Formula, Space group, Case, Functional, Remark, Se 3d core-level shift relative to the perfect crystal [eV]
2H-tungsten(IV) selenide, "P6₃/mmc, No. 194", "Hᵢ center, 2H polytype, at the measured lattice, charge +1, atom: Se with 3 W at 2.53 to 2.55 Å, 2.6 Å from the defect", PBEsol ΔSCF on r²SCAN geometries, "such values missed their lab check, which had only other elements", 0.45